[r2SCAN+rVV10] unsupported 6-cation-layer (010) slab cleaved from ferroelectric o-HfO2 (Pca21), polar axis c, 2×1 cell, bare, doped with 1 Ti for Hf per 53 Å² cell, dopants in the outermost cation layer at the face with the higher vacuum level before doping (remark: not checked against measurements): average bond-vector distortion on doping, cation layer 1 counted from the higher-vacuum-level face of the undoped film = 0.10 angstrom, average bond-vector distortion on doping, cation layer 2 counted from the higher-vacuum-level face of the undoped film = 0.04 angstrom, average bond-vector distortion on doping, cation layer 3 counted from the higher-vacuum-level face of the undoped film = 0.01 angstrom, average bond-vector distortion on doping, cation layer 4 counted from the higher-vacuum-level face of the undoped film = 0.00 angstrom, average bond-vector distortion on doping, cation layer 5 counted from the higher-vacuum-level face of the undoped film = 0.00 angstrom, average bond-vector distortion on doping, cation layer 6 counted from the higher-vacuum-level face of the undoped film = 0.00 angstrom
[r2SCAN molecular dynamics] pristine ruthenium (0001) surface, one impact of a neutral 50 eV Ar atom, normal impact, in-plane distance from the aim point 0.77 Å for outermost-layer Ru and 1.30 Å for Ru at depth 2.0 Å, sample at 0 K, depths referenced to the topmost host atom, negative outward (remark: one trajectory, not a mean): distance of the incident particle from the nearest target atom 24.4 fs into the simulation = 1.52 angstrom, distance of the incident particle from the nearest target atom 31.5 fs into the simulation = 1.67 angstrom, distance of the incident particle from the nearest target atom 48.6 fs into the simulation = 2.30 angstrom, distance of the incident particle from the nearest target atom 63.4 fs into the simulation = 2.90 angstrom, distance of the incident particle from the nearest target atom 70.6 fs into the simulation = 3.28 angstrom, distance of the incident particle from the nearest target atom 85 fs into the simulation = 4.25 angstrom
[r2SCAN ΔSCF on r2SCAN+rVV10 geometries] hydroxylated monoclinic HfO2(-111), with 2.3 terminal OH, 2.3 bridging OH and 2.3 H2O per nm², surface Hf atom (bonded to 6 O and H; 2.0 Å below the adsorbate-free surface's top heavy atom) beside the adsorbed product of the step O-H* + SiH3(NiPr2) → O-SiH3* + HNiPr2, coverage 0.76 per nm² (remark: its lab check passed, but had no case like this; its calibration, in a metal, may not carry over; the product may have lower forms; less sure for a transition metal in a compound): EB(Hf 4f7/2) (adsorbate-free surface E_vac = 0, calibrated to one experimental line) = 21.11 eV
[optB88-vdW//rev-vdW-DF2] reaction Rh(C2H4)2(Cp)* → Rh(C2H4)(Cp)* + C2H4* on Rh(111) precovered with 12.7 H per nm², periodic surface cell of 1.57 square nanometres (remark: the same calculation in rev-vdW-DF2 missed its lab check on clean surfaces' barriers; only an estimate, as no saddle converged): intrinsic activation energy of the surface step, from the adsorbed reactant = 1.13 eV, change in apparent activation energy relative to the clean surface, both measured from the gas phase = -0.10 eV
[ωB97M-V/C-PCM//B3LYP-D4] aqueous oxidation of an edge SiF2-Si linkage in an H-terminated 10-atom Si cluster that represents the (100) surface, by peracetic acid in the presence of HF, 1 mol dm⁻³ preassociated etchant, 3 further water molecules treated explicitly, oxidation in more than one elementary step (remark: this method missed its lab check): Gibbs free energy barrier at 25 °C (largest rise from the reactants or any preceding minimum) = 70.2 kJ mol⁻¹, per-bond log10 TST rate (rate in s⁻¹) for 1 M preassociated etchant at T = 25 °C = 0.5
[PBEsol at r2SCAN's lattice] alpha-aluminium oxide (R-3c, rhombohedral), Vac_O-C_O, charge -1, C1 symmetry, local vibrational mode: the 2nd highest of 2 (remark: its lab check passed, but had no case like this; may lie within the host's longitudinal optical band): ω_harm = 894 cm-1
[RPBE ΔSCF on r2SCAN+rVV10 geometries] pristine titanium (0001) substrate, surface Ti atom (bonded to H and 9 Ti; 0.1 Å below the adsorbate-free surface's top heavy atom; one of 2 alike) beside reacted SiMe3(NMe2) (split into C5H14NSi (on Ti) and H (on Ti)), adsorbed at a surface density of 0.84 × 10¹⁴ per cm² (remark: its lab check passed, but had no case like this; other products may be lower): binding energy of the Ti 2p3/2 photoemission line (zero at the Fermi level, calibrated using one measured line) = 453.67 eV, titanium 2p3/2 core-electron binding energy shift (ΔCEBE) from the same level in the substrate = -0.06 eV
[PBEsol ΔSCF on r2SCAN+rVV10 geometries] clean β-Si3N4(0001) surface, Cl atom (bonded to Ta, and to Si of the surface; Cl-Ta 2.45 Å, Cl-surface Si 2.24 Å; one of 2 alike) of intact adsorbed TaCl5, adsorbed at a surface density of 0.67 × 10¹⁴ per cm² (remark: not checked against measurements; the surface is metastable, as it has a lower form; partly dissociated, with a bond stretched by over 18%): core-level Cl 2p3/2 binding-energy shift relative to Cl bonded to Ta in gaseous TaCl5, a mean over 5 such atoms = -0.01 eV
[ωB97M(2) with measured sublimation enthalpies] reaction 2 Cu(hfac)(cod)(g) → Cu(s) + Cu(hfac)2(g) + 2 cod(g), cod: 1,5-cyclooctadiene, hfac: hexafluoroacetylacetonate (remark: the same calculation in ωB97M-V missed its lab check): reaction enthalpy at 298 K = 1.67 eV
[HSE06 on r2SCAN geometries] amorphous In-Ga mixed oxide with a molar In-to-Ga ratio of 1:2, Ga atom (with a share of the trapped electrons; neighbours O at 1.92, 1.94 and 1.95 Å; nearest metal Ga at 2.68 Å; 1.64 Å from the defect) at an O vacancy (charge 0; the missing O was bonded to 3 Ga; nearest metals Ga at 1.5 Å, Ga at 1.6 Å, Ga at 2.6 Å, In at 3.1 Å and Ga at 3.4 Å) (remark: such values missed their lab check; a learned potential made the glass): ⁷¹Ga quadrupole coupling C_Q (eQV_zz/h) = -23.7 MHz, asymmetry parameter of the nuclear quadrupole interaction = 0.74
[RPBE//rev-vdW-DF2] Al(CH3)3_ad on the NiAl(110) facet terminated by both Al and Ni and already bearing CH3 at a surface density of 7.5 nm⁻², periodic surface cell of 0.94 square nanometres (remark: the same calculation in rev-vdW-DF2 missed its lab check on clean surfaces; the layer has a lower arrangement that the search missed; it binds differently on the clean surface): shift in adsorption energy vs. the clean surface (positive if weaker) = 0.11 eV
[r2SCAN on r2SCAN+rVV10 geometries] unsupported thin film of zincblende GaN (F-43m) cut parallel to (110), 10 cation layers thick, 2×2 slab supercell, top and bottom each binding 6 H2O per 57 Å² cell, (hkl) in the 4.5 × 4.5 × 4.5 Å setting (remark: not checked against measurements; some molecules are loosely bound and turn easily; sensitive to the arrangement of H): magnitude of the vacuum-level step across the film = 0.01 eV
[r2SCAN] 2H-molybdenum(IV) sulfide, H_i-Se_S, polytype 2H, measured unit-cell dimensions, charge q = +1 (remark: such values missed their lab check, which had only other elements): initial-state shift in Mo 3d core-electron binding energy (ΔCEBE) from its perfect-crystal value, for a single atom 5.6 Å from the defect center = 0.21 eV
[PBE0-D3(BJ)/SMD//B3LYP-D4 with 12 explicit outer waters] redox couple [WOF(OH)2(H2O)2] + H⁺ + e⁻ ⇌ [WF(OH)3(H2O)2] (aq) (remark: the method's mean absolute error on like measurements is 0.19 V): standard reduction potential vs. SHE = -0.96 V
[r2SCAN on HSE06 geometries] HfZrO4 (Pc), F on O's site next to La on Hf's site, polar orthorhombic phase, Hf and Zr in alternate (001) planes, charge -1, spin 1/2, on the O site with 1 Hf and 2 Zr at a mean 2.11 Å, about C1 symmetry, nucleus: Zr with 7 O at 2.07 to 2.21 Å, 3.31 Å from the atom with the most spin (remark: hardly checked against measurements for such a metal; much of the isotropic part may be the PAW potential's error; the isotropic part is numerically unsure by about 3 MHz; the orbital term is left out, and may be large; the isotropic part lacks core polarization; in a test radical the isotropic part was over 25% off the all-electron value): isotropic hyperfine parameter a for zirconium-91 = 19.0 MHz
[HSE06-D3(BJ)//r2SCAN+rVV10] GaAs(110), with one OH on each top Ga and one H on each top As, reaction O-H* + TiCl4 → O-TiCl3* + HCl (first ligand exchange), 1.35 nm² cell (remark: not checked against measurements): E_ads before reaction (negative = bound) = -1.32 eV, energy of the separated products relative to the separated reactants = -0.86 eV, energy change from the separated reactants to the separated products, at the energetically preferred site found = -0.97 eV, product-complex energy relative to the separated reactants (products adsorbed, not yet desorbed) = -1.19 eV, ΔE_des of the gaseous product = 0.33 eV
[PBE0-D3(BJ)//ωB97X-D3(BJ)] the gas-phase dissociative electron attachment e⁻ + Co(C2Me2)(CO)2(NO) → Co(CO)2(NO)⁻ + MeC≡CMe, C2Me2: 2-butyne (remark: not checked against measurements): thermochemical threshold Eth(0 K) = -0.83 eV
[r2SCAN+rVV10] H-terminated Ge(111) (one H per surface Ge atom), etch step (*Ge)3GeH + F(g) → (*Ge)3Ge• + HF(g) (F• taking H), lateral cell size: 1.25 nm² (remark: not checked against measurements; a state is metallic, and so sensitive to the k-mesh): adsorbed product complex energy with respect to the isolated reactants = -2.94 eV, E_des of the gaseous product = 0.12 eV
[r2SCAN+rVV10] antipolar orthorhombic (Pbca) HfO2 with Al on 6.25% of the cation sites and Ta on 6.25% of the cation sites, clamped to the polar phase's (001) plane at +2% biaxial strain, in its own lowest orientation, one quasi-random Hf28Al2Ta2O64 cell: mean net Bader charge of Al = 2.59 e, mean net Bader charge of Hf = 2.73 e, mean net Bader charge of Ta = 3.04 e, mean net Bader charge of O = -1.37 e
[rev-vdW-DF2] α-cristobalite SiO2(101) with 4.9 single silanols per nm², band of the bend of OH bonded to Hf and Zr (the higher in wavenumber of 2 such; one mode per cell) at the reacting site after the step Hf-O-H* + ZrCl4 → Hf-O-ZrCl3* + HCl (earlier: HfCl4 binds at O-H and loses Cl as HCl, then H2O replaces the grafted group's Cl with OH, releasing HCl (three times)), 1.6 nm² cell (remark: not checked against measurements; the product may have lower forms): surface-normal component of the infrared intensity per cell = 44 km/mol
[r2SCAN] aluminium nitride (AlN), Hf_Al-B_Al, charge -1, C1 symmetry, atom: the defect's B, with 3 N, 1 Al and 1 Hf as neighbours (remark: the ground state's spin is unsure): Einstein wavenumber ν̃_E in the stiffest direction with the remaining atoms held fixed = 711 cm-1, second-highest vibrational wavenumber from the single-atom partial Hessian (all other atoms frozen) = 583 cm-1, lowest principal Einstein frequency of the atom with the rest of the lattice held fixed = 558 cm-1
[r2SCAN+rVV10] Pd monomer on bare ZrN(100) (remark: this method missed its lab check on barriers; the program warned about an electronic state): lowest-barrier direction's hop activation energy = 0.185 eV
[r2SCAN+rVV10] 2H-stacked MoTe2 (P63/mmc) in which rhenium substitutes for 2% of the molybdenum atoms (impurity density 2.6×10²⁰ cm⁻³), bulk layered crystal, periodic array of neutral dopants, at the undoped r2SCAN+rVV10 lattice, site symmetry mm2 (remark: not checked against measurements; another form is close in energy, and other methods may prefer it): avg. NN bond length at the Re atom = 2.695 angstrom, smallest interatomic separation between Re and its nearest neighbors (NN) = 2.655 angstrom, length of the longest bond between rhenium and its nearest neighbours = 2.715 angstrom, displacement of the Re atom from its ideal lattice site = 0.19 angstrom, total magnetic moment per dopant = 1 μ_B, mean NN distance dNN of the replaced atom (undoped host) = 2.722 angstrom
[a collision-limit estimate on PBE0-D3(BJ)] gas-phase reaction Ga(Me-amd)3 → Ga(Me-amd)2 + Me-amd, Me-amd: N,N'-dimethylacetamidinato (remark: not checked against measurements): upper-limit estimate of log10(k∞ / s⁻¹) at T = 200 °C = -17.0, upper-limit estimate of log10(k∞ / s⁻¹) at T = 300 °C = -10.3, upper-limit estimate of log10(k∞ / s⁻¹) at T = 400 °C = -5.6